{"compound": "monoclinic TlGe2PH4Cl6", "space_group": "P21", "method": "r2SCAN+rVV10", "total magnetic moment per atom [Bohr magnetons per atom]": 0.00}
{"compound": "rhombohedral magnesium dichromate", "space_group": "R-3m", "method": "r²SCAN", "calculated E_gap [eV]": 2.49}